[r²SCAN+U shifted to the HSE06 gap] K2Li3FeO4 in P2_1/c, no. 14: n (λ = 589 nm, E at 31° to c) = 1.74, refractive index n along [010] at λ = 589 nm = 1.76, refractive index at 589 nm in a direction 52° from the a axis = 1.76
[r²SCAN+rVV10] CsNa2Tl3Cl6 in C2/m: electron density-of-states effective mass = 5.1 m_0, N_C (300 K) = 2.9e+20 cm⁻³, splitting between the lowest and second-lowest conduction bands = 0.10 eV, hole effective mass m_h* = 2.3 m_0, valence-band density-of-states effective mass = 4.9 m_0, N_v at room temperature = 2.8e+20 cm⁻³
[HSE] Li2Ca2Si5O13 in P-1, no. 2: calculated band gap = 6.7 eV
[r²SCAN] FeAl6Ge2 in P-62m, no. 189: electronic density of states at the Fermi level N(E_F) = 0.18 per eV per atom
[r²SCAN] Ca3Ga8 in Immm, no. 71: interband ε_2 averaged over 800–2500 nm = 23
[r²SCAN+rVV10] C12H10CdN2O8 in P2/c, no. 13: 44 component of the elastic stiffness tensor in Voigt notation = 11.6 GPa, 55 component of the elastic stiffness tensor in Voigt notation = 13.5 GPa, 66 component of the elastic stiffness tensor in Voigt notation = 13.9 GPa, 15 component of the elastic stiffness tensor in Voigt notation = 9.0 GPa, 25 component of the elastic stiffness tensor in Voigt notation = 5.4 GPa, 35 component of the elastic stiffness tensor in Voigt notation = -7.3 GPa
[r²SCAN] CaPt5Sb2 in Immm: electronic density of states at the Fermi level N(E_F) = 0.74 per eV per atom
[r²SCAN] Ca2NiCu in Amm2, no. 38: V_zz(Ni) = 1.28 ×10²¹ V/m², Ni-site field-gradient asymmetry parameter = 0.05, absolute value of the nuclear quadrupole coupling constant of nickel = 5.02 MHz, highest zero-field quadrupole resonance frequency of the Ni nuclei = 2.51 MHz, V_zz(Cu) = -2.94 ×10²¹ V/m², Cu-site field-gradient asymmetry parameter = 0.95
[r²SCAN shifted to the HSE06 gap] K2Zr(BO3)2 in R-3m, no. 166: ordinary-ray index of refraction at a wavelength of 589 nm = 1.77, c-axis refractive index at 589 nm = 1.68
[r²SCAN] Ba2NiPt3Sb4 in P-4m2, no. 115: mean Ba Bader volume = 25.2 Å^3, mean Ni Bader volume = 16.8 Å^3, mean Pt Bader volume = 25.4 Å^3, mean Sb Bader volume = 23.9 Å^3
[r²SCAN+U+rVV10] K2LiMnCl6 in P-3m1, no. 164: 3p-projected electron count per K site in the occupied bands = 6.0, centroid of the occupied K 3p PDOS (E_F = 0) = -12.62 eV, 3d-projected electron count per Mn site in the occupied bands = 5.1, centroid of the occupied Mn 3d PDOS (E_F = 0) = -4.05 eV, 3p-projected electron count per Cl site in the occupied bands = 5.6, centroid of the occupied Cl 3p PDOS (E_F = 0) = -2.52 eV
[r²SCAN] NdMnGe in P4/nmm, no. 129: interband ε_2 at 0.5 eV = 8.3, interband ε_2 at 0.75 eV = 26, interband ε_2 at 1 eV = 23, interband ε_2 at 1.25 eV = 22, interband ε_2 at 1.5 eV = 21, interband ε_2 at 2 eV = 22